Calculated properties

We ran a hydrogen-like model (on r²SCAN's band mass) on Naᵢ in tetragonal AgHg₂GaS₄ (No. 121) (remark: a hydrogen-like estimate) and found that its donor ionization energy is 0.01 eV and its depth ΔE of the deepest defect level from the closer of Ec and Ev is 0.01 eV.
When the orthorhombic ordered Sc₀.₅Ga₀.₅N (110) surface (No. 26) is calculated with G₀W₀@r²SCAN, with the vacuum from r²SCAN, the E_vac − E_CBM (G0W0, most stable face) is 1.86 eV and the G0W0 ionization potential of the most stable surface is 5.60 eV.
When trigonal ordered Mg₀.₂Cd₀.₈Se (No. 156) is calculated with r²SCAN, the K0 is 51 GPa.
When Ba2VO4 (P21/c) is calculated with HSE06, the average volume per atom is 17.4 A^3/atom.
When interstitial H in Y2Ir2Si (C2/c) is calculated with r²SCAN (remark: with a doubt in its output), the binding energy of a single interstitial H atom is 0.30 eV.
We ran r²SCAN+rVV10 on Ca3PtSb2 (Pnma) and found that its average volume per atom is 27.3 A^3/atom.
We ran r²SCAN+rVV10 on hexagonal Sc₆ZnTe₂ (No. 189) and found that its K0 is 76 GPa.
When tetragonal lead tellurite is calculated with r²SCAN+rVV10, the shear modulus is 25 GPa and the Young's modulus is 64 GPa.
When LiLaW2O8 (P-1) is calculated with HSE06, the calculated E_gap is 5.02 eV.
We ran an optimally tuned hybrid with spin-orbit coupling on triclinic BiSc₁₇Ir₆O₃₆ (No. 1) and found that its calculated E_gap is 3.58 eV.
When the (21-32) surface of TmFe3Si2 (P6/mmm) is calculated with r²SCAN, the WF is 4.08 eV.
We ran r²SCAN on orthorhombic Ti₂NbSn (No. 63) and found that its average volume per atom is 18.0 A^3/atom.
We ran LDA on monoclinic ScHf₅N₆ (No. 12) and found that its shear modulus is 182 GPa and its Young's modulus is 452 GPa.
We ran r²SCAN+rVV10 on the (120) facet of monoclinic P₄O₆ (phosphorus trioxide) (No. 11) and found that its surface energy per unit area is 0.16 J/m^2.
We ran r²SCAN on Zr4FeZn3 (P4/mmm) (remark: the magnetic order is undecided) and found that its maximum local magnetic moment is 1.81 Bohr magnetons, its magnetisation μ0M is 0.00 T, its modulus of the electron spin polarization P(EF) is 0.00 % and its E(lowest non-FM order) − E(FM) is -3 meV per magnetic atom.
When monoclinic Ag₂HgGeSeS₃ (No. 8) is calculated with HSE06, the calculated Eg^dir is 1.04 eV and the calculated energy gap including spin-orbit interaction is 1.03 eV.
We ran G₀W₀@r²SCAN on tetragonal ordered ZnSe₀.₂S₀.₈ (No. 119) (start: r²SCAN) and found that its minimum direct gap from r²SCAN-based G₀W₀ is 3.36 eV and its r2SCAN-based G0W0 direct–fundamental gap difference is 0.00 eV.
We ran r²SCAN+rVV10 on the (010) facet of monoclinic TbNbO₄ (terbium niobate) (No. 13) (remark: 4f levels left out) and found that its depth of the conduction band minimum below the vacuum level in semilocal DFT is 3.83 eV and its E_vac − E_VBM (semilocal DFT) is 7.69 eV.
When V_Zn⁰ in monoclinic Zn₂Sn₂SbAs₃ (No. 5) (Zn-rich) is calculated with r²SCAN+rVV10, the energy of formation is 1.76 eV.
When rhombohedral Ti₂Cr₂C₃ (No. 166) is calculated with r²SCAN, the D_calc is 5.31 g/cm3, the formation energy with respect to competing phases is 10 meV atom⁻¹, the cohesive energy is 6.15 eV per atom and the total DOS at the Fermi energy is 0.38 per eV per atom.
We ran an optimally tuned hybrid (PBE-based) on chalcopyrite silver gallium sulfide (No. 122) and found that its tuned amount of Fock exchange in the short range is 27.4 % and its position variance ⟨r²⟩ − ⟨r⟩² of the tuning Wannier function is 2.10 Å².
We ran r²SCAN on the σ-Ta₁₁Pt₄ (110) surface and found that its surface energy per unit area is 2.86 J/m^2.
When BaGe2O5 (Cmce) is calculated with HSE06 with spin-orbit coupling where it matters, over all directions, the CBM effective mass is 0.33 m0.
When TmAgTe2 (P-421m) is calculated with r²SCAN+rVV10, the formation energy is -1.04 eV per atom.